At the PBEsol on rescaled r²SCAN geometries level, O at a vacancy trap on the N sublattice of WN (tungsten mononitride) in Pm3̄m, No. 221 (remark: not checked against measurements; the lowest interstitial has a host atom off its site, which may take a high barrier to reach; in the undisturbed crystal it would dissolve less, bind to vacancies much more strongly and perhaps move faster) shows a log₁₀ cv for 50% O trapping at 100 °C (cv in vacancies per host atom) of -44.4, a log₁₀ cv for 50% O trapping at 400 °C (cv in vacancies per host atom) of -24.5 and a log₁₀ cv for 50% O trapping at 800 °C (cv in vacancies per host atom) of -15.3.

According to RPBE//r²SCAN+rVV10, the ligand transfer O* + WOF4 → O-WOF3* + F*, which hands F to a top Hf atom (originally bonded to 6 O) on bare m-HfO₂(1̄11) surface (1.31 nm² cell) (remark: not checked against measurements; a higher saddle may lie on the way; the saddle covers only part of the step; the saddle may be that of another motion) has an activation energy from the adsorbed state of 0.57 eV, an energy of the transition state relative to the isolated reactants of -1.01 eV and an activation barrier in the reverse direction of 0.02 eV.